{"compound": "Y₈Ag₂Zn", "space_group": "C2/m", "method": "DFT (r2SCAN)", "spontaneous magnetization [T]": 0.026, "spin polarization ratio at the Fermi level [%]": 8}